DFT results

At the DFT-r2SCAN level, BaSrZnMoO6 in F-43m shows a lowest optical phonon at the zone centre (negative if imaginary) of -69.50 cm⁻¹, a mean electronic relative permittivity of 4.852, a long-wavelength refractive index (mean over directions) of 2.203 and a birefringence (extraordinary less ordinary index) of 0.000.